Simulation summary

With DFT-r2SCAN, we obtain for the (100) surface of CsAlSe2 (space group C2/c) (10.6 Å film) a specific surface energy of 0.2 J m⁻².